formula & space group & method & average volume per atom [Å³ per atom] \\
\hline
BaCaZr2O6 & I-42m & MS2 & 13.9 \\
titanium trialuminide & Pmm2 & MACE-MPA-0 (machine-learned potential) & 16.1 \\